Calculated properties

According to optB86b-vdW, a parallel-stacked PtSe2 (top)/SnS2 (bottom) bilayer in the AbC AbC configuration (stacking sequence read from the bottom up, capital letters denote anions, lattice-matched by strain) (remark: not checked against measurements; sensitive to the choice of valence shells) has a spacing of the atomic planes bounding the van der Waals gap of 2.816 angstrom.